Simulation summary

## Y<sub>2</sub>SrF<sub>8</sub> (space group No. 12)
r2SCAN+rVV10 results
D<sub>calc</sub>: 4.85 g/cm^3
signed distance to the hull of all other phases (positive above): 26 meV per atom
crystal binding energy relative to isolated atoms: 6.07 eV/atom

## ordered MgTe<sub>0.75</sub>S<sub>0.25</sub> (space group No. 38)
r2SCAN+rVV10 results
D<sub>calc</sub>: 3.38 g/cm^3
signed distance to the hull of all other phases (positive above): 84 meV per atom
crystal binding energy relative to isolated atoms: 3.33 eV/atom

## ZrAgO<sub>3</sub> (space group No. 2)
r²SCAN results
D<sub>calc</sub>: 5.85 g/cm^3
signed distance to the hull of all other phases (positive above): 164 meV per atom
crystal binding energy relative to isolated atoms: 5.56 eV/atom

## PrAsSe (space group No. 129)
r²SCAN results
D<sub>calc</sub>: 6.61 g/cm^3
signed distance to the hull of all other phases (positive above): 37 meV per atom
DOS at the Fermi level: 0.14 per eV per atom

## CoFeMn (space group No. 63)
r²SCAN results
D<sub>calc</sub>: 7.68 g/cm^3
signed distance to the hull of all other phases (positive above): 128 meV per atom
crystal binding energy relative to isolated atoms: 4.28 eV/atom
DOS at the Fermi level: 0.57 per eV per atom

## InHfPo (space group No. 11)
r2SCAN+rVV10 results
D<sub>calc</sub>: 10.40 g/cm^3
signed distance to the hull of all other phases (positive above): 82 meV per atom
crystal binding energy relative to isolated atoms: 4.30 eV/atom
DOS at the Fermi level: 0.38 per eV per atom

## Mg<sub>3</sub>GeO<sub>5</sub> (space group No. 166)
r²SCAN results
D<sub>calc</sub>: 4.11 g/cm^3
signed distance to the hull of all other phases (positive above): 9 meV per atom
crystal binding energy relative to isolated atoms: 5.23 eV/atom

## In<sub>3</sub>CsTe<sub>4</sub> (space group No. 124)
r2SCAN+rVV10 results
D<sub>calc</sub>: 5.83 g/cm^3
crystal binding energy relative to isolated atoms: 2.98 eV/atom